Calculated properties

crystal & method & remark & 0 K thermochemical limit for the reaction [eV] \\
\hline
VBr⁺ formation from gas-phase VOBr (e⁻ + VOBr → VBr⁺ + O + 2e⁻) & CCSD(T)//ωB97X-D3(BJ) & not checked against measurements; some of this molecule's thresholds have a large triples correction & 14.13 \\
O⁻ production by DEA to gas-phase MoO2ClBr with MoOClBr as the neutral fragment & CCSD(T)//ωB97X-D3(BJ) & not checked against measurements; some of this molecule's thresholds have a large triples correction & 4.76 \\
gas-phase dissociative ionization e⁻ + SnH2(OMe)2 → SnH(OMe)2 + H⁺ + 2 e⁻ & CCSD(T)//ωB97X-D3(BJ) & not checked against measurements & 16.73 \\
gas-phase dissociative electron attachment e⁻ + NiCp(allyl) → NiCp + allyl⁻ & B2GP-PLYP-D3(BJ)//ωB97X-D3(BJ) & not checked against measurements & 2.89 \\
gas-phase dissociative ionization e⁻ + W(vinyl)F5 → W(vinyl)F4 + F⁺ + 2 e⁻ & PBE0-D3(BJ)//ωB97X-D3(BJ) & not checked against measurements & 21.52 \\
the gas-phase dissociative ionization e⁻ + IrClBr3 → IrBr3⁺ + Cl + 2 e⁻ & B2GP-PLYP-D3(BJ)//ωB97X-D3(BJ) & not checked against measurements; a ground state's spin is unsure & 11.30 \\
gas-phase dissociative ionization e⁻ + Ti(iPr)Cl3 → TiCl3 + iPr⁺ + 2 e⁻ & PBE0-D3(BJ)//ωB97X-D3(BJ) & not checked against measurements & 9.30 \\
gas-phase ion-pair formation e⁻ + GaMeF2 → GaMeF⁺ + F⁻ + e⁻ & PBE0-D3(BJ)//ωB97X-D3(BJ) & not checked against measurements & 9.40 \\
gas-phase dissociative electron attachment e⁻ + Ru(allyl)Br(CO) → Ru(allyl)(CO)⁻ + Br & ωB97M-V//ωB97X-D3(BJ) & not checked against measurements; a ground state's spin is unsure & 2.47 \\
the gas-phase dissociative ionization e⁻ + MgMe(NH2) → MgMe + NH2⁺ + 2 e⁻ & B2GP-PLYP-D3(BJ)//ωB97X-D3(BJ) & not checked against measurements & 14.65 \\
gas-phase dissociative electron attachment e⁻ + WCp2 → WCp + Cp⁻ & r2SCAN-D4//ωB97X-D3(BJ) & not checked against measurements; a ground state's spin is unsure; a structure keeps a stray imaginary mode & 4.01 \\
the gas-phase ion-pair formation e⁻ + Li(allyl) → Li⁺ + allyl⁻ + e⁻ & ωB97M-V//ωB97X-D3(BJ) & not checked against measurements & 7.09 \\
gas-phase ion-pair formation e⁻ + RhCp(C2H4)2 → RhCp(C2H4)⁻ + C2H4⁺ + e⁻ & PBE0-D3(BJ)//ωB97X-D3(BJ) & not checked against measurements & 10.94 \\
gas-phase dissociative ionization e⁻ + MoCl4(NMe2) → MoCl3(NMe2) + Cl⁺ + 2 e⁻ & B2GP-PLYP-D3(BJ)//ωB97X-D3(BJ) & not checked against measurements; spin-contaminated & 15.17 \\
dissociative electron ionisation of an isolated WCl2Br molecule giving neutral WCl2, Br⁺ and 2 outgoing electrons & r2SCAN-D4//ωB97X-D3(BJ) & not checked against measurements; a ground state's spin is unsure & 15.72 \\
dissociative electron ionisation of isolated RuBr(CO)4 (products: RuBr(CO)3, CO⁺, 2 e⁻) & B2GP-PLYP-D3(BJ)//ωB97X-D3(BJ) & not checked against measurements & 15.25 \\